r²SCAN predicts that Zn substituting for Au (site 2 of 5) in PtAu15 in P-6m2 (2.22% Zn) has a density of states within about 0.4 eV of the Fermi level of 0.292 states/eV per atom.

PBEsol gives a neutral vacancy on the Ir sublattice (next to 5 Ir and 7 Rh) in Rh3Ir2 in P-1 (supercell size: 30 atoms) (remark: doubtful: it relaxed to a cell whose proportions differ from the given one's by over 8%) a density of states within about 0.4 eV of the Fermi level of 1.166 states/eV per atom.

r²SCAN predicts that Sc6Ga2O in Fm-3m has a density of states within about 0.4 eV of the Fermi level of 0.977 states/eV per atom, a shear modulus (Hill average) of 44.46 GPa, a Young's modulus (Hill average) of 113.8 GPa, an elastic constant C11 of 127.1 GPa, an elastic constant C12 of 65.35 GPa and an elastic constant C44 of 56.75 GPa.

rMS-RPBEl gives P replacing N (site 2 of 3) in Ti8N4O in P-4m2 (substitution level 1/8) a density of states within about 0.4 eV of the Fermi level of 0.609 states/eV per atom.

HSE06 gives a neutral C vacancy (next to 4 Al) in Al4Ta2C5 in C2/m (33-atom cell) a density of states within about 0.4 eV of the Fermi level of 0.105 states/eV per atom.

LDA predicts that ZrSc6S8 in Fm-3m has a density of states within about 0.4 eV of the Fermi level of 0.502 states/eV per atom.

mBEEF gives a neutral vacancy on the N sublattice (site 6 of 7) in Al5Ga3N7As in Cm (supercell size: 32 atoms) a density of states within about 0.4 eV of the Fermi level of 0.085 states/eV per atom.

r²SCAN gives a neutral Cu self-interstitial in Cu3Sr2Se2O2 in I4/mmm (supercell size: 36 atoms) (remark: doubtful: a missing or small moment may come from starting with too little spin, or none) a density of states within about 0.4 eV of the Fermi level of 0.074 states/eV per atom.

HISS gives Bi2PtSc6 in P31m a density of states within about 0.4 eV of the Fermi level of 0.783 states/eV per atom.

r²SCAN gives neutral Ir on the Cu site in Al3Cu2NiIr2 in Cmm2 (supercell size: 32 atoms) a density of states within about 0.4 eV of the Fermi level of 0.488 states/eV per atom.

LDA gives rocksalt CdTe in Fm-3m a density of states within about 0.4 eV of the Fermi level of 0.529 states/eV per atom.

PBEsol gives neutral N in an interstitial position in MoTiSi in Pnma (supercell size: 24 atoms) a density of states within about 0.4 eV of the Fermi level of 0.558 states/eV per atom.